Computed values

We ran DD-RSH-CAM on Cs2SrTe2O8 (R-3m) (on the lattice of Cs2SrSe2O8) and found that its computed smallest direct gap is 7.018 eV.